| Crystal | Space group | Functional | Result |
|---|---|---|---|
| hexagonal ZrPtIn | P-62m, hexagonal | r2SCAN meta-GGA | average volume per atom 19.6 A^3/atom |
| Ta2V2GeSi | P4mm | DFT-LDA | near-Fermi-level density of states (DOS, window half-width ≈ 0.2 eV) 0.559 states/eV per atom |